Calculated properties

Compound, Space group, System, Method, Remark, Result
Rb2MnSe2, Ibam, "K substituting for Rb, 1 in 12", BEEF-vdW, not the ground state, M_tot per cell 30 μB; largest atomic spin magnetic moment 4.284 μB
lithium chromium fluoride Li2CrF6, "P42/mnm, no. 136", "neutral Cr vacancy defect (Vac_Cr), supercell size: 36 atoms", GGA-PBEsol, -, M_tot per cell 4 μB; largest atomic spin magnetic moment 1.348 μB
SiO2, "Ibam, no. 72", "Fe at the Si position (Fe_Si) (site 2 of 2), sublattice concentration 1/12", HLE17, -, M_tot per cell 3.99 μB; largest atomic spin magnetic moment 3.484 μB
sodium manganese oxide NaMnO4, "P21/c, no. 14", "neutral Mn vacancy defect (Vac_Mn), supercell size: 24 atoms", GGA-PBEsol, doubtful: this method may have relaxed the cell to another structure than the given one, M_tot per cell 1 μB; largest atomic spin magnetic moment 0.256 μB
2H-WTe2, -, "As at the W position (As_W), sublattice concentration 1/8", rVV10, doubtful, M_tot per cell 0.333 μB; largest atomic spin magnetic moment 0.077 μB
cotunnite HfO2, "Pnma, no. 62", "P at the O position (P_O) (3-fold site), sublattice concentration 1/16", rMS-RPBEl, -, M_tot per cell 0.998 μB; largest atomic spin magnetic moment 0.278 μB
Pd2In3, P-3m1, "Mn substituting for Pd, 1 in 12", GGA-PBEsol, -, M_tot per cell 3.114 μB; largest atomic spin magnetic moment 3.207 μB
tin platinum oxide SnPtO4, "I41md, no. 109", "Fe at the Pt position (Fe_Pt), dopant: Fe, 25%", TASK, "doubtful: the moment doesn't fit the electron count, so bands are partly filled on this k-mesh", M_tot per cell 4.686 μB; largest atomic spin magnetic moment 4.134 μB
Y3CuGeS7, "P63, no. 173", "Cl at the S position (Cl_S) (site 2 of 3), sublattice concentration 1/28", r²SCAN+D3(BJ)-ATM, -, M_tot per cell 1 μB; largest atomic spin magnetic moment 0.232 μB
CuSbS, "Pnma, no. 62", "Nb at the Sb position (Nb_Sb), sublattice concentration 1/8", GGA-PBEsol, "doubtful: the moment doesn't fit the electron count, so bands are partly filled on this k-mesh", M_tot per cell 1.334 μB; largest atomic spin magnetic moment 0.707 μB
Na2Nb2Se3S, "P3m1, no. 156", "neutral Na vacancy defect (Vac_Na) (next to 3 S and 3 Se), supercell size: 32 atoms", HSE, doubtful, M_tot per cell 0.500 μB; largest atomic spin magnetic moment 0.109 μB
ZnCo2O4, Fd-3m, "neutral Zn-on-Co antisite, 28-atom cell", r²SCAN, -, M_tot per cell 1 μB; largest atomic spin magnetic moment 0.254 μB
ordered Mg0.75Zn0.25O, "C2/c, no. 15", "Na at the Mg position (Na_Mg) (site 2 of 2), sublattice concentration 1/12", r²SCAN+D3(BJ)-ATM, "doubtful: the moment doesn't fit the electron count, so bands are partly filled on this k-mesh", M_tot per cell 0.875 μB; largest atomic spin magnetic moment 0.167 μB
LiFeSiO4, Pc, "neutral O vacancy (site 3 of 4), 28-atom cell", r²SCAN+rVV10, -, M_tot per cell 20 μB; largest atomic spin magnetic moment 3.900 μB
francium sodium hydride FrNaH2, "P4/nmm, no. 129", "neutral H self-interstitial (H_i), supercell size: 32 atoms", r²SCAN+rVV10, doubtful: the cell's symmetry or starting geometry may have kept it from a lower structure, M_tot per cell 1 μB; largest atomic spin magnetic moment 0.693 μB
CuAsO4, "C2/c, no. 15", "N at the O position (N_O) (site 2 of 2), dopant: N, 3.12%", LDA+U, -, M_tot per cell 1 μB; largest atomic spin magnetic moment 0.836 μB
nickel selenide NiSe2, -, "Br at the Se position (Br_Se) in a sheet, dopant: Br, 5.56%", MS1, -, M_tot per cell 1 μB; largest atomic spin magnetic moment 0.532 μB
indium aluminum phosphide In2AlP3, "C2, no. 5", "Ru at the In position (Ru_In) (site 2 of 3), sublattice concentration 1/16", r²SCAN, -, M_tot per cell 1 μB; largest atomic spin magnetic moment 0.476 μB
Ta6CoC3S6, "C2/m, no. 12", "neutral C vacancy defect (Vac_C) (site 1 of 2), supercell size: 32 atoms", HSE12, -, M_tot per cell 3.821 μB; largest atomic spin magnetic moment 2.494 μB
BeCd3S2Te2, "R3m, no. 160", "neutral Be vacancy defect (Vac_Be), supercell size: 32 atoms", r²SCAN+D3(BJ), "doubtful: the run may have ended in a false, metastable or unconverged electronic or spin state", M_tot per cell 0.222 μB; largest atomic spin magnetic moment 0.049 μB
molybdenum bismuth fluoride MoBiF6, "R-3, no. 148", "Pb at the Bi position (Pb_Bi), sublattice concentration 1/4", mBEEF, -, M_tot per cell 11 μB; largest atomic spin magnetic moment 2.613 μB
Ca3SiO, Imma, "Sc substituting for Ca (11-fold site), 4.17% Sc", TASK, doubtful, M_tot per cell 0.185 μB; largest atomic spin magnetic moment 0.143 μB
ScZrRuIn intermetallic, "P4mm, no. 99", "Hf at the Sc position (Hf_Sc), sublattice concentration 1/8", BEEF-vdW, doubtful, M_tot per cell 0.006 μB; largest atomic spin magnetic moment 0.000 μB
clausthalite (PbSe), -, "Pt at the Pb position (Pt_Pb), dopant: Pt, 6.25%", r²SCAN+rVV10, doubtful, M_tot per cell 2 μB; largest atomic spin magnetic moment 0.862 μB
sodium silver titanium telluride NaAg3TiTe4, "P-43m, no. 215", "Mg at the Ag position (Mg_Ag), sublattice concentration 1/12", MS1, -, M_tot per cell 1 μB; largest atomic spin magnetic moment 0.555 μB
Hg3Zn3S4Se2, "Pmm2, no. 25", "Sb at the S position (Sb_S) (site 1 of 4), sublattice concentration 1/8", r²SCAN, "doubtful: the moment doesn't fit the electron count, so bands are partly filled on this k-mesh", M_tot per cell 0.501 μB; largest atomic spin magnetic moment 0.117 μB
cubic CaSiO3 perovskite, "Pm-3m, no. 221", "Co at the Ca position (Co_Ca), dopant: Co, 12.5%", r²SCAN, -, M_tot per cell 3 μB
BaMnS2O8, "R-3, no. 148", "Cl at the O position (Cl_O) (3-fold site), sublattice concentration 1/32", GGA-PBEsol, doubtful: the cell isn't fully relaxed, M_tot per cell 19 μB; largest atomic spin magnetic moment 4.352 μB
HfPt3S8, C2/m, "Bi substituting for Pt (site 2 of 2), 1 in 9", rVV10, doubtful, M_tot per cell 0.341 μB; largest atomic spin magnetic moment 0.038 μB
tetragonal scheelite BiVO4, -, "Mn at the vanadium position (Mn_V), sublattice concentration 1/4", GGA-PBEsol, -, M_tot per cell 2 μB; largest atomic spin magnetic moment 1.430 μB
Mg3WO6, P21/c, "V substituting for W, 1 in 4", TASK, -, M_tot per cell 0.984 μB; largest atomic spin magnetic moment 0.233 μB
potassium copper sulfide KCuS, "P63/mmc, no. 194", "neutral Cu-on-S antisite defect (Cu_S), supercell size: 24 atoms", r²SCAN+D3(BJ), doubtful, M_tot per cell 0.125 μB; largest atomic spin magnetic moment 0.015 μB